Computed values

[ωB97X-D3(BJ)] gaseous AsH2Cl, name: chloroarsine: zero-point energy = 0.465 eV
[DD-PBE0 + transition-state theory with r2SCAN prefactors] H interstitial in an amorphous In-Ga mixed oxide (In:Ga = 1:1 by moles of metal), mean value over the sites (remark: a learned potential made the glass; not checked against measurements; only 9 of 32 sites gave a value; in r2SCAN it would probably ionise first at some sites; a larger cell would probably lower r2SCAN's barrier at some sites): order of magnitude (log10) of the per-second rate of the lowest-barrier hop from H on metal to hydroxyl at 100 °C, charge -1 = -1.5, order of magnitude (log10) of the per-second rate of the lowest-barrier hop from H on metal to hydroxyl at 250 °C, charge -1 = 2.7, order of magnitude (log10) of the per-second rate of the lowest-barrier hop from H on metal to hydroxyl at 400 °C, charge -1 = 5.1
[HSE] c-Si, Pd interstitial, minimum-energy geometry along the jump path (remark: the same calculation in r2SCAN missed its lab check): isotropic elastic dipole in charge state 0 (positive for lattice expansion) = 4.9 eV
[PBEsol on HSE06 geometries] monoclinic ZrO2 [P21/c], oxygen divacancy, charge -1, spin 1/2, on the O site with 4 Zr at a mean 2.21 Å and the O site with 4 Zr at a mean 2.21 Å, about Ci symmetry, nucleus: Zr with 6 O at 2.05 to 2.26 Å, 3.46 Å from the atom with the most spin, mean of 2 alike (remark: not checked against measurements): ⁹¹Zr quadrupole coupling constant CQ = -36.7 MHz
[r2SCAN+rVV10] Si2N2O (amorphous, surface groups per nm²: 1.7 NH2, 3.4 OH, 3.4 NH), etch step (*NH)2(*O)Si(OH) + HF(g) → (*NH)2(*O)SiF + H2O(g) (HF replacing OH), central Si with r(Si–O) = 1.62, 1.66 Å and r(Si–N) = 1.70, 1.73 Å before reaction, scissile bond 1.62 Å, A_cell = 1.18 nm² (remark: one patch of a glass that a learned potential made; one site of one small amorphous model; the surface is metastable, as it has a lower form): ZPE correction to Ea (adsorbed state → TS) = -0.03 eV, ZPE correction to the transition-state energy relative to the separated reactants = 0.05 eV, zero-point contribution to the adsorption energy of the reactant = 0.08 eV
[HSE] an N vacancy with added O near the interface of Al2O3 on GaN(0001), 1.5 Å into the GaN from interface 1, the Ga face, (0001), of GaN against Al2O3 (remark: one site in one model; one charge is only metastable; this method missed its lab check): thermodynamic charge transition level ε(+1/0) referenced to the GaN valence band maximum = 3.70 eV, thermodynamic charge transition level ε(+1/-1) referenced to the GaN valence band maximum = 3.27 eV
[r2SCAN+rVV10] Ru(0001) (clean surface), reaction SiMe2(C2H4CF3)(NMe2) → C7H15F3NSi* + H* (by C-H scission; SiMe2(C2H4CF3)(NMe2) = (dimethylamino)dimethyl(3,3,3-trifluoropropyl)silane), slab cell with a surface area of 1.01 nm² (remark: crowded by its periodic images): QTAIM charge of the reacting Ru atom at the transition state = 0.06 e, QTAIM charge of the reacting C atom at the transition state = -0.96 e, QTAIM charge of the reacting H atom at the transition state = -0.02 e
[PBE0-D3(BJ)] the gas-phase reaction Ti(MeCp)Me3 → Ti(MeCp)Me2 + Me: ΔH_diss(298 K) of the bond = 228.8 kJ mol⁻¹, entropy change of the reaction at 298 K and 1 bar = 176 J/(mol K)
[r²SCAN] interstitial O in amorphous In-Ga-Zn oxide (In:Ga:Zn = 2:1:3), at a site where it rests at charge 0 as a peroxide ion, with O bonded to In at 2.15 Å, In at 2.27 Å, and O bonded to Zn at 1.93 Å, Zn at 2.07 Å (remark: a learned potential made the glass; not checked against measurements, and a related check on crystals missed; the RPA puts such levels lower in energy; one site in one model): (0/2-) CTL below the CBM = 0.48 eV
[r2SCAN ΔSCF on r2SCAN+rVV10 geometries] dehydrated amorphous SiO2 with strained, exposed Si sites and 1.4 free OH/nm², C atom (in CO; bonded to O, and to O and Si of the surface) of reacted CO (inserted into a surface Si-O bond), surface concentration Γ = 0.69 nm⁻² (remark: its lab check passed, but had no case like this; one small patch, and a learned potential made the glass; the surface is metastable, as it has a lower form; other products may be lower; less sure, as electrons probably drifted into a level that the hole pulls down): C 1s core ionization energy (relative to the vacuum level of the surface with no adsorbate, calibrated using one experimental peak) = 294.43 eV
[ωB97M-V//ωB97X-D3(BJ)] gas-phase reaction Al(CH3)3 + cyclo[NHSiH2NHSiH2] → Al(NHSiH2NHSiH2CH3)(CH3)2, second reactant: a molecular model of a silazane ring of two Si; surface modeled: silicon nitride (remark: not checked against measurements; a structure keeps a stray imaginary mode): H(TS) − H(separated reactants) at 298 K on the singlet (S = 0) surface = -30.9 kJ mol⁻¹
[HSE06 on r2SCAN geometries] melt-quenched amorphous InGaZnO4 (quench rate 270 K/ps), O atom (bonded to 1 In and 3 Zn; to 4 Zn without the defect; 2.80 Å from the defect) at interstitial H (charge -1; as a hydroxyl; nearest metals Ga at 2.5 Å, Zn at 2.6 Å, Zn at 2.7 Å, In at 2.7 Å and Zn at 2.8 Å) (remark: such values missed their lab check; a learned potential made the glass; it may ionize in a larger cell; metals trap two of the electrons, and in HSE06 such forms are almost never as stable as charge +1; includes a lasting rearrangement of the glass): ¹⁷O C_Q = 3.15 MHz
[RPBE//rev-vdW-DF2] reaction 3 Mo(PF3)6(g) + 1/3 Si3H8(g) → Mo3Si(s) + 18 PF3(g) + 4/3 H2(g) (remark: this method missed its lab check, putting depositions too far uphill): ΔE_rxn (electronic) = 4.23 eV, ΔG at 200 °C with each gas at 1 bar = -9.43 eV, ΔG at 300 °C with each gas at 1 bar = -12.00 eV, ΔG at 400 °C with each gas at 1 bar = -14.51 eV
[a collision-limit estimate on r2SCAN-D4//PBE0-D3(BJ) with Lindemann falloff] gas-phase reaction SiCl3CH3 → SiCl2CH3 + Cl (remark: not checked against measurements): log10 of the upper limit to the rate constant in s⁻¹ at 300 °C in 100 Pa of N2 = -23.8
[ωB97M-V/SMD//B3LYP-D4] the first transition state in the aqueous cleavage of the Si-O bond of Si(C2H5)(OH)2-OSiH3 (a cluster model of a low-k film or a silane's monolayer) by H3PO4, 3 further explicit waters, etchant at 1 mol/L, associative path; at this point: Si-O forms and H transfer: Wiberg index of the scissile Si–O bond to the leaving group = 0.74, IAO charge on the central Si atom = 1.78 e, IAO charge on the leaving O = -1.00 e, Wiberg bond index of the forming Si–O bond = 0.19
[HSE06 (partly with r2SCAN force constants) + T-matrix and Boltzmann transport] 3C-GaP, B on the P site, defects of charge -2 at 1×10²⁰ cm⁻³, 300 K, single-mode relaxation time approximation, no scattering by free electrons or holes (remark: the same calculation in r2SCAN missed its lab check on dopants that give free carriers; the defect's scattering is probably a little low): cut-off frequency below which phonon modes account for 50% of the lattice heat conduction = 1.9 THz, phonon MFP Λ at κ_cum/κL = 50% = 900 nm
[r2SCAN-D4//ωB97X-D3(BJ)] dissociative ionization of gaseous IrCl3(NH2) to IrCl3⁺ + NH2 + 2e⁻ by electron impact (remark: not checked against measurements; a ground state's spin is unsure): 0 K thermochemical limit for the reaction = 11.87 eV
[r2SCAN+rVV10] a-Si3N4 with 4.3 NH2/nm² and 4.3 NH/nm², reaction N-H* + MoCl5 → N-MoCl4* + HCl at a full inhibitor layer of dichlorodimethylsilane (bound by SiMe2Cl2 + H* → SiC2H6Cl* + HCl; 2.6 per nm²), slab cell with a surface area of 1.16 nm² (remark: not checked against measurements; from a constrained structure, not a true saddle; its edge-sharing tetrahedra may be unusually reactive; its electronic state is in doubt; one patch of a glass that a learned potential made; the slab has a lower form): activation energy Ea referenced to the adsorbed state = 0.80 eV
[r²SCAN] non-crystalline In-Zn oxide of metal composition In:Zn = 5:1, In atom (neighbours O at 2.10, 2.10, 2.15 and 2.19 Å; H at 1.87 Å; nearest metal Zn at 2.92 Å; 1.87 Å from the defect) at interstitial H (charge -1; as H on metal; nearest metals In at 1.9 Å, In at 2.0 Å, In at 2.2 Å, In at 3.2 Å and Zn at 3.3 Å) (remark: not checked against measurements; a learned potential made the glass; usually not the lowest form at this charge; without the cell's charged background, about 0.2 eV higher per unit of positive charge; with the core hole its sign may differ): initial-state In 1s binding energy relative to the average for indium in the defect-free film = 0.42 eV, defect-induced initial-state shift in the In 1s binding energy of the same atom = 0.07 eV
[r2SCAN+rVV10] charge-compensated Er-doped tetragonal HfO2 (P42/nmc) with Er on 12.5% of cation sites and vacancies on 3.12% of O sites, cell and ions relaxed to zero stress, single Hf28Er4O62 SQS cell (remark: the tetragonal cell is distorted, and is tetragonal only on average): ρ = 10.375 g/cm3, effective polar phonon frequency = 244 cm^-1
[r2SCAN + defect scattering theory] Al3 Sc1 [Pm-3m], H interstitial (remark: not checked against measurements; another form has nearly the same energy): residual resistivity increase per at.% of defects, dilute limit = 2.11 μΩ cm per at.%
[HSE06 ΔSCF] HfO2 on InP(001) (In-term.), mean line of the regular P atoms inside the InP in a stack (remark: one small model of the interface): P 2p3/2 BE referenced to the InP VBM (calibrated to a single experimental peak) = 127.66 eV
[r²SCAN] Ni1 Sn3 Sr1 [I4mm], relaxed using the r2SCAN functional: average Fermi velocity = 7.36 ×10⁵ m/s
[r2SCAN+rVV10] orthorhombic (Pca2_1) Hf0.5Zr0.5O2(001) ferroelectric capacitor with Mo(110) electrodes at zero bias, 8 cation planes thick, ordered alloy, bcc Mo strained to fit the film, abrupt single-domain model, polarization counted from cubic fluorite, with 1/2 O removed and 1/2 N added for each outermost cation at its top interface, polarized toward the top interface, at the interface that the polarization points toward (remark: not checked against measurements): distance between the film's outermost cation plane and the first electrode plane = 2.49 Å, buckling of the first electrode layer = 0.45 Å, Q_Bader/A of the electrode's nearer half = 1.55 e/nm², average net charge on the film's outermost nitrogen atoms from Bader analysis = -1.54 e, average net charge on the film's outermost oxygen atoms from Bader analysis = -1.27 e, maximum protrusion of film nitrogen beyond the film's outermost cations = 1.16 Å